Simulation summary

Formula  Case  Method  Remark  lg(r_net / s⁻¹) per site, competing pathways excluded, T = 150 °C  lg(r_net / s⁻¹) per site, competing pathways excluded, T = 250 °C  lg(r_net / s⁻¹) per site, competing pathways excluded, T = 350 °C
amorphous HfO2 with 6.7 OH per nm²  reaction HfCl4 → HfCl3* + Cl* at a full inhibitor layer of imidazole (bound by imidazole + OH* → C3H3N2* + H2O; 3.3 per nm²), 1.19 nm² cell, gas at 10 Pa  transition-state theory on r²SCAN+rVV10  not checked against measurements; from a constrained structure, not a true saddle; one patch of a glass that a learned potential made; the product can fall back, so it assumes a further step that takes 1 s; with estimated vibrations  -3.8  -2.8  -2.2